Calculated properties

With r2SCAN+rVV10, we obtain for BaNiO3-type TiBaSe₃ a field-gradient asymmetry (Vxx − Vyy)/Vzz at the Ti nucleus of 0.00 and a magnitude of the ⁴⁹Ti quadrupolar coupling eQV_zz/h of 14.63 MHz.